Computed values

reaction Ti(CH3)2(Cp)* → Ti(CH3)(Cp)* + CH3* on Al-terminated Al3Ti(110) | optB88-vdW//rev-vdW-DF2 (remark: the same calculation in rev-vdW-DF2 missed its lab check) | activation energy from the adsorbed reactant: 0.07 eV
CH2NH* → CH2* + NH* on Al/Ni-terminated NiAl(110) | RPBE//rev-vdW-DF2 | activation energy from the adsorbed reactant: 1.06 eV | apparent activation barrier, referenced to the gas-phase reactant: 0.69 eV